Computed values

Calculations on BaSn2S2 [P-3m1, no. 164] with r²SCAN+rVV10 yield a formation energy of -1.13 eV per atom.